Computed values

[PBEsol] AgLi7O4 in Cm: mean Ag-site bond distance (CN = 10) = 2.450 angstrom